First-principles data

| compound | space group | case | theory | remark | electron work function [eV] |
|---|---|---|---|---|---|
| Bi4 Sb2 Se1 Te8 | - | neutral Se_Sb in a sheet, supercell size: 30 atoms | DFT (PBEsol) | doubtful | 4.86 |
| Al1 Cu1 Te2 | - | neutral V_Al in a sheet, supercell size: 36 atoms | DFT (LDA) | - | 4.86 |
| Ga2 La1 Mg1 Ni2(11-20) slab | P-3m1, No. 164 | 8.4-Å-thick slab | TM | - | 3.83 |
| Cu3SbTe4 | Pmn21 | (110) surface, 11.1 Å film | DFT (r2SCAN) | - | 5.15 |
| Mn4Co3Ni | P4/mmm | (110) surface, 8.0 Å film | hybrid DFT (HSE06) | - | 4.07 |
| Sc3CAs | Cmcm | (100) surface, 5.3 Å film | DFT (r2SCAN) | - | 3.06 |
| Co1 Fe1 Ni2(11-20) slab | P-3m1, No. 164 | 7.4-Å-thick slab | DFT (PBEsol) | - | 4.44 |
| Cu3 Ni1 Si2 Sr2(11-20) slab | P3m1, No. 156 | 10.2-Å-thick slab | SCAN+rVV10 | - | 3.44 |
| HfTiC2 | - | (100) film, about 10 Å thick ({110} on the underlying cubic axes), with Mo for the outermost Ti | hybrid DFT (HSE06) | - | 4.02 |
| In1 Se2 V1(11-20) slab | P-6m2, No. 187 | 9.8-Å-thick slab | DFT (r2SCAN) | - | 4.66 |
| Au6 Hf1 Mg5(100) slab | C2/m, No. 12 | 13.9-Å-thick slab | SG4 | - | 4.03 |
| Bi1 Ni1 Sn6(110) slab | C2/m, No. 12 | 17.1-Å-thick slab | HISS | - | 4.33 |
| Ca1 Co1 Ge2 Ni1(100) slab | I-4m2, No. 119 | 7.9-Å-thick slab | r2SCAN+rVV10 | - | 4.23 |
| Al1 F6 K2(11-20) slab | P-3m1, No. 164 | 11.2-Å-thick slab | hybrid DFT (HSE06) | - | 9.28 |
| Ag5 Hf1 Mg4(101) slab | P4/mmm, No. 123 | 12.5-Å-thick slab | WC | - | 3.48 |
| Al1 Rh4(110) slab | I4/m, No. 87 | 12.6-Å-thick slab | hybrid DFT (HSE06) | - | 4.65 |
| Fe10 Si1 | - | film, in (100) orientation,, t ≈ 10 Å, outermost Fe atoms replaced with Ru | DFT (r2SCAN) | - | 4.15 |
| Al3 Mn1 Rh2(101) slab | P4/mmm, No. 123 | 11.2-Å-thick slab | BLYP | - | 3.54 |
| Ba2AuCu | Fm-3m | (110) surface, 11.0 Å film | DFT (r2SCAN) | - | 2.22 |
| Ta4GaGeC2 | P-6m2 | (11-20) surface, 7.9 Å film | DFT (PBEsol) | - | 4.13 |
| Ni1 Si2 V2(001) slab | C2/m, No. 12 | 22.8-Å-thick slab | DFT (r2SCAN) | - | 4.33 |
| BaAgSi | Immm | (100) surface, 8.9 Å film | BLYP | - | 2.36 |
| Ag1 Sc1 Sn1(11-20) slab | P-6m2, No. 187 | 11.7-Å-thick slab | DFT (r2SCAN) | - | 4.29 |
| Ba1 Ge1 Pd2(11-20) slab | P63/mmc, No. 194 | 4.4-Å-thick slab | vdW-DF3-opt1 | doubtful | 3.56 |